Formula & Symmetry & System & Theory & Remark & Result & experiment \\
\hline
trigonal WMnBaO$_6$ & #149 & -1% uniaxial strain along [11-20] & PBEsol+U & - & magnetic moment per atom 0.33 μB per atom & - \\
Mg3BN3 & P63/mmc & - & hybrid DFT (HSE06) & - & lowest optical-branch frequency at the BZ center (negative for an imaginary mode) 54.72 cm-1 & - \\
InS & R-3m & - & N12-SX & - & computed band gap 1.76 eV & InS (orthorhombic, Pnnm): band gap = 2.07 eV (4.2 K) \\
ZrGe2C3 & Imm2 & - & DFT-PBEsol & - & atomic volume 13.3 Å³/atom & - \\
hexagonal NaBrF$_2$ & #194 & - & rSCAN & - & formation energy from the elements -1.82 eV atom⁻¹ & - \\
Cd2HfZn3 & P4/mmm & - & DFT-PBEsol & without LO-TO splitting & top zone-centre optical mode 175 cm-1 & - \\
monoclinic Pt$_2$Te$_2$SeS & #6 & - & MS1 & - & atomic volume 22.4 Å³/atom & - \\
triclinic As$_3$P & #2 & - & HSE06+D3(BJ) & doubtful: it includes the strain energy of another functional's geometry & formation energy from the elements 0.07 eV atom⁻¹ & - \\
orthorhombic GaRh$_2$Pt & #65 & - & MS-PBEl & - & computed band gap 0.00 eV & - \\
tetragonal NiRuSc$_2$ & #123 & - & hybrid DFT (HSE06) & doubtful & average band velocity magnitude at E$_F$ 5.201 10⁵ m/s & - \\
HfTi3CN3 & Pm-3m & - & HSE03 & - & computed band gap 0.00 eV & - \\
tetragonal Hf$_2$Ge & #140 & +1.5% shear strain between [001] and [110] & hybrid DFT (HSE06) & - & lowest optical-branch frequency at the BZ center (negative for an imaginary mode) 80.41 cm-1 & - \\